Simulation summary

Calculations on Zr2SiN4 in Imma with PET-OMat-S (machine-learned potential) yield a lowest optical phonon at the zone centre (negative if imaginary) of -220.6 cm⁻¹.
With Stillinger-Weber (force field), we obtain for ordered Cd0.5Zn0.5S in R3m a lowest optical phonon at the zone centre (negative if imaginary) of 98.42 cm⁻¹.
With GGA-PBE, we obtain for a two-dimensional structure of ordered Ge0.5Sn0.5Se2 a lowest optical phonon at the zone centre (negative if imaginary) of 67.14 cm⁻¹.
Calculations on TiW3C2N2 in P3m1 with PET-OMAD-S (machine-learned potential) yield a lowest optical phonon at the zone centre (negative if imaginary) of 90.01 cm⁻¹.
When ZnS (zincblende, F-43m) is measured, the electronic permittivity is 5. With GGA-PBEsol, we obtain for wurtzite ZnS a lowest optical phonon at the zone centre (negative if imaginary) of 65.13 cm⁻¹ and a mean electronic relative permittivity of 5.991.
With PET-OMat-S+D3(BJ) (machine-learned potential), we obtain for BaCu2PCl in I4mm a lowest optical phonon at the zone centre (negative if imaginary) of 50.21 cm⁻¹.
With rVV10, we obtain for RbKAl2H8 in Cmmm a lowest optical phonon at the zone centre (negative if imaginary) of -87.24 cm⁻¹.
With GGA-PBEsol, we obtain for AuCu3-type LaSn3 ([001] axis strained uniaxially by +0.75%) a lowest optical phonon at the zone centre (negative if imaginary) of 58.06 cm⁻¹.
With PET-MAD-S 1.6 (machine-learned potential), we obtain for Ge2Si in C2/m a lowest optical phonon at the zone centre (negative if imaginary) of 91.19 cm⁻¹.
Calculations on RuIrCo2 in P4/mmm (in the TaIrCo2 lattice) with PET-OMat-S (machine-learned potential) yield a lowest optical phonon at the zone centre (negative if imaginary) of 113.5 cm⁻¹.
With GFN1-xTB (tight binding), we obtain for ordered InP0.5As0.5 in P-4m2 ((001) biaxial strain, ε∥ = +2.25%, ε⊥ = 0) a lowest optical phonon at the zone centre (negative if imaginary) of 46.89 cm⁻¹.
With Stillinger-Weber (force field), we obtain for ordered Hg0.5Zn0.5Se in P3m1 a lowest optical phonon at the zone centre (negative if imaginary) of 56.38 cm⁻¹.
With PET-OMat-S (machine-learned potential), we obtain for K2MnCoF6 in P4/mmm (remark: not the ground state) a lowest optical phonon at the zone centre (negative if imaginary) of 78.75 cm⁻¹.
Calculations on Ba2ZrRuO6 in P4/mmm with MACE-MPA-0 (machine-learned potential) yield a lowest optical phonon at the zone centre (negative if imaginary) of 82.55 cm⁻¹.
Calculations on In2Ga3AlN6 in Cm with MACE-MPA-0 (machine-learned potential) yield a lowest optical phonon at the zone centre (negative if imaginary) of 85.87 cm⁻¹.
With Stillinger-Weber (force field), we obtain for HgZnSTe in R3m a lowest optical phonon at the zone centre (negative if imaginary) of 60.01 cm⁻¹.
Calculations on Ga4PAsSb2 in R3m with SevenNet-l3i5 (machine-learned potential) yield a lowest optical phonon at the zone centre (negative if imaginary) of 38.21 cm⁻¹.
Calculations on Ti2Ag in I4/mmm ([110] axis strained uniaxially by +3%) with DFT-LDA yield a lowest optical phonon at the zone centre (negative if imaginary) of 130.8 cm⁻¹.
With GGA-PBEsol, we obtain for RuCuAl12 in Amm2 (5 GPa) a lowest optical phonon at the zone centre (negative if imaginary) of -38.53 cm⁻¹.
Calculations on InAlNSb in P-4m2 with MACE-MPA-0 (machine-learned potential) yield a lowest optical phonon at the zone centre (negative if imaginary) of 32.80 cm⁻¹.
With PBE+D3(BJ), we obtain for B32 LiAl a lowest optical phonon at the zone centre (negative if imaginary) of 289.7 cm⁻¹.
Calculations on MgGeN2 in P3m1 ((0001) biaxial strain, ε∥ = +3%, ε⊥ = 0) with PET-OMAD-S (machine-learned potential) yield a lowest optical phonon at the zone centre (negative if imaginary) of 166.7 cm⁻¹.
Calculations on w-InN (4.5 GPa) with GFN1-xTB (tight binding) yield a lowest optical phonon at the zone centre (negative if imaginary) of 65.19 cm⁻¹.
With GGA-PBEsol, we obtain for ScYAl2O6 in P4/mmm a lowest optical phonon at the zone centre (negative if imaginary) of -244.8 cm⁻¹ and a mean electronic relative permittivity of 5.545.
With GGA-PBEsol, we obtain for CsCdI2Br in Pmmm ([010] axis strained uniaxially by +2.4%) a lowest optical phonon at the zone centre (negative if imaginary) of 25.27 cm⁻¹ and a mean electronic relative permittivity of 4.545.
Calculations on Ba2HfVO6 in P4/mmm with PET-OMat-S (machine-learned potential) yield a lowest optical phonon at the zone centre (negative if imaginary) of -372.1 cm⁻¹.
With GGA-PBE, we obtain for ordered In0.5Ga0.5As in P-4m2 (in the InGaP2 lattice) a lowest optical phonon at the zone centre (negative if imaginary) of 43.83 cm⁻¹.
Calculations on CdHgSSe in P3m1 ([11-20] axis strained uniaxially by -1.5%) with GGA-PBE yield a lowest optical phonon at the zone centre (negative if imaginary) of 27.65 cm⁻¹.
Calculations on Ag5PdSn2 in Pmm2 with PET-OMat-S (machine-learned potential) yield a lowest optical phonon at the zone centre (negative if imaginary) of 27.22 cm⁻¹.
Calculations on MgGeO2 in Amm2 with MACE-MPA-0 (machine-learned potential) yield a lowest optical phonon at the zone centre (negative if imaginary) of -230.1 cm⁻¹.
With DFT-LDA, we obtain for a two-dimensional structure of ordered MoTe1.5S0.5 a lowest optical phonon at the zone centre (negative if imaginary) of 89.19 cm⁻¹.
Calculations on SnSi6C4Ge3 in R3m with MACE-MPA-0 (machine-learned potential) yield a lowest optical phonon at the zone centre (negative if imaginary) of 16.41 cm⁻¹.